Simulation summary

Q: What does r2SCAN give for an O vacancy with added 2 F near the interface of Si4O5N2 on Si(001) (1.5 Å into the amorphous Si4O5N2 from interface 1) (remark: one site in one model; not checked against measurements)?
A: The total energy gain from adding 2 free F atoms, charge state 0 throughout is 10.36 eV, the binding energy relative to 2 free F atoms (positive if bound), Fermi level at the VBM of Si is 10.36 eV, the dissociation energy into 2 free F atoms, Fermi level at midgap of Si is 10.36 eV and the binding energy relative to 2 free F atoms (positive if bound), Fermi level at the CBM of Si is 10.36 eV.